tetragonal ordered Mg0.4Cd0.2Zn0.4S [I-4m2] | DFT (r2SCAN) | m_h* (ab plane): 1.3 m_0 | hole eff. mass (c direction): 1.8 m_0
tetragonal Ni2PdGa [P4/mmm] | DFT (r2SCAN) | imaginary part of the interband dielectric function at 3 eV: 10 | imaginary part of the interband dielectric function at 5 eV: 6.7
triclinic Li2Ag4P6O18·2H2O [P-1] | r2SCAN shifted to the HSE06 gap | refractive index (589 nm, 48° from c): 1.63 | n(589 nm) at 3° from the b axis: 1.65 | refractive index at 589 nm in a direction 36° from the a axis: 1.67
orthorhombic MnAs3O9 [C2221] | r2SCAN+U shifted to the HSE06 gap | index of refraction along a at a wavelength of 589 nm: 2.11 | refractive index n along [010] at λ = 589 nm: 2.14 | refractive index for 589 nm light polarised parallel to the c-axis: 1.88